We ran HSE06 on Ba2SnGe [Amm2] and found that its density of states within about 0.2 eV of the Fermi level is 0.267 states/eV per atom, its mean Fermi velocity is 3.195 10⁵ m/s, its shear modulus (Hill average) is 19.95 GPa, its Young's modulus (Hill average) is 49.32 GPa, its Poisson's ratio (Hill average) is 0.236 and its longitudinal speed of sound in a polycrystal is 3.303 km/s.

We ran AM05 on Ca3Ag2Ge [P4/mmm] and found that its density of states within about 0.2 eV of the Fermi level is 0.497 states/eV per atom.

When Ga3In2Bi5 [I-4m2] (+2.4% equibiaxial strain in (100), other strain components zero) is calculated with HSE06, the density of states within about 0.2 eV of the Fermi level is 0.058 states/eV per atom, the energy relative to the unstrained cell is 11.01 meV/atom and the mean in-plane stress, positive in tension is 2.006 GPa.

When NiCu2Si [I4/mmm] is calculated with LDA (VWN), the density of states within about 0.2 eV of the Fermi level is 0.356 states/eV per atom and the mean Fermi velocity is 6.473 10⁵ m/s.

When PNO2H6 [C2/m] is calculated with rVV10, the density of states within about 0.2 eV of the Fermi level is 0.526 states/eV per atom.

We ran MS0 on DyCoSi [P4/nmm] and found that its density of states within about 0.2 eV of the Fermi level is 1.612 states/eV per atom, its spin polarisation near the Fermi level is -63.22 % and its largest spin moment on one atom is 4.784 μB.

When Zr3AgZn2 [P4/mmm] (under biaxial strain of +1.6% in the (001) plane) is calculated with rev-vdW-DF2, the density of states within about 0.2 eV of the Fermi level is 0.738 states/eV per atom.

When SrMgNiGa [R3m] is calculated with r2SCAN+SOC, the density of states within about 0.2 eV of the Fermi level is 0.511 states/eV per atom and the mean Fermi velocity is 5.312 10⁵ m/s.

We ran TM on GdFe2Si2 [I4/mmm] and found that its density of states within about 0.2 eV of the Fermi level is 0.907 states/eV per atom, its spin polarisation near the Fermi level is 5.36 % and its largest spin moment on one atom is 6.802 μB.

When AlB2-type VB2 [P6/mmm] is calculated with LDA, the density of states within about 0.2 eV of the Fermi level is 0.409 states/eV per atom and the mean Fermi velocity is 4.885 10⁵ m/s.

When Tl2CuSbS4 [I-42m] is calculated with WC, the density of states within about 0.2 eV of the Fermi level is 0.400 states/eV per atom.

We ran WC on SrCd2Ga2 [I4/mmm] and found that its density of states within about 0.2 eV of the Fermi level is 0.364 states/eV per atom.

We ran r2SCAN on BaSnZnSb2 [Cmc21] and found that its density of states within about 0.2 eV of the Fermi level is 0.084 states/eV per atom.

We ran r2SCAN+SOC on Ti3WIn2 [P4/mmm] and found that its density of states within about 0.2 eV of the Fermi level is 0.584 states/eV per atom.

We ran r2SCAN on AuInSe2 [R3m] and found that its density of states within about 0.2 eV of the Fermi level is 0.189 states/eV per atom and its mean Fermi velocity is 3.337 10⁵ m/s.

When Hf2Cd [I4/mmm] (fixed Hf2Sb cell) is calculated with PBEsol+SOC, the density of states within about 0.2 eV of the Fermi level is 1.079 states/eV per atom and the mean Fermi velocity is 3.431 10⁵ m/s.

When Zr2Cu3Si [R-3m] is calculated with PBEsol+SOC (remark: doubtful: a missing or small moment may come from starting with too little spin, or none), the density of states within about 0.2 eV of the Fermi level is 1.321 states/eV per atom and the largest spin moment on one atom is 0.000 μB.

When Ta2Pb [I4/mmm] (under biaxial strain of -1.2% in the (110) plane) is calculated with M06-SX, the density of states within about 0.2 eV of the Fermi level is 0.248 states/eV per atom and the mean Fermi velocity is 7.814 10⁵ m/s.

We ran r2SCAN+rVV10 on NbPt2Zn3 [P4/mmm] and found that its density of states within about 0.2 eV of the Fermi level is 0.291 states/eV per atom.

We ran optB86b-vdW on Zn2SnPbSb4 [I-4] (under an applied pressure of 6 GPa) and found that its density of states within about 0.2 eV of the Fermi level is 0.074 states/eV per atom.

We ran r2SCAN on PtAg3 [Pm-3m] (-1% uniaxial strain along [001]) and found that its density of states within about 0.2 eV of the Fermi level is 0.289 states/eV per atom, its mean Fermi velocity is 9.837 10⁵ m/s, its energy relative to the unstrained cell is 0.416 meV/atom and its uniaxial stress, positive in tension is -0.732 GPa.

We ran PBEsol on Ni2PdIn [P4/mmm] (fixed Ni2AuIn cell) and found that its density of states within about 0.2 eV of the Fermi level is 1.110 states/eV per atom, its spin polarisation near the Fermi level is -29.32 % and its largest spin moment on one atom is 0.193 μB.

We ran optB88-vdW on VPd3 [Pm-3m] (remark: not the ground state) and found that its density of states within about 0.2 eV of the Fermi level is 1.228 states/eV per atom, its mean Fermi velocity is 2.220 10⁵ m/s, its spin polarisation near the Fermi level is 86.49 % and its largest spin moment on one atom is 1.382 μB.

We ran PBEsol on B5N2As3 [R3m] and found that its density of states within about 0.2 eV of the Fermi level is 0.040 states/eV per atom.